First-principles data

Q: What does PBE give for Mn17Ag3Sn3Sb3 (P31m)?
A: The cell length a is 7.626 angstrom and the length of lattice vector c is 8.135 angstrom.